{"compound": "orthorhombic BiSr₅As₂", "space_group": "Fmmm", "system": "substitutional Zn impurity at the As site, substitution level 1/8", "method": "HSE", "density of states within about 0.4 eV of the Fermi level [states/eV per atom]": 0.333}
{"compound": "Cs2ThBr5I", "space_group": "I4mm", "system": "Ba substituting for Cs, 1 in 8", "method": "r²SCAN", "net spin moment of the cell [μB]": 1, "largest spin moment on one atom [μB]": 0.233}